DFT results

Compound  System  Functional  Result
BaSi2  (11-20) film, about 10 Å thick, with La for the outermost Ba  DFT-LDA  mean distance to the nearest neighbour 2.684 Å; height between the outermost atoms 8.284 Å; distance from a replaced site to the nearest atom of the rest of the film 3.312 Å
3C-elemental silver  (111) facet, 16.8 Å film  DFT (PBE)  mean distance to the nearest neighbour 2.920 Å; distance between the film's outermost nuclei 14.29 Å; shortest distance between two atoms 2.918 Å